Computed values

According to hybrid DFT (HSE06), the (010) face of In2N4ScY (space group P2_1/m, monoclinic) (slab thickness = 6.6 Å) has a calculated energy gap of 1.21 eV.
At the rev-vdW-DF2 level, a (001) surface slab of Au2Ba3Ge4 (≈9-Å-thick layer with the outermost Ba substituted by La, indices in the ordered crystal's lattice basis) shows a calculated energy gap of 0.00 eV.
According to HSE06@PBE, a sheet of BiSb3SeTe5 (space group Cm) (1 layer) has a calculated energy gap of 1.11 eV.
According to hybrid DFT (HSE06), the (100) face of AgAuPdY (space group I-4m2, tetragonal) (slab thickness = 6.2 Å) has a calculated energy gap of 0.00 eV.